Simulation summary

non-crystalline HfO2 with 6.7 surface OH groups per square nanometer, reaction O-H* + Hf(NMe2)4 → O-Hf(NMe2)3* + HNMe2 (Hf(NMe2)4 = tetrakis(dimethylamido)hafnium) at a full inhibitor layer of p-toluidine (bound by toluidine + OH* → C7H8N* + H2O; 4.2 per nm²), less one molecule per cell,, slab cell with a surface area of 1.19 nm² by rev-vdW-DF2//r²SCAN+rVV10 (remark: not checked against measurements; one patch of a glass that a learned potential made) → reaction energy (from the separated reactants to the separated products) 0.29 eV